Computed values

When HfGe2O6 (Pbcn) is calculated with HSEsol, the enthalpy of formation is -2.44 eV atom⁻¹.

When Ga4SnSb2Se (I-42m) is calculated with DFT-HSE06, the calculated E_g is 0.57 eV.